Computed values

Formula & Space group & Method & Debye characteristic temperature from elastic data [K] \\
\hline
orthorhombic YIn$_2$GaN$_4$ & Pmm2 & DFT (PBEsol) & 370.5 \\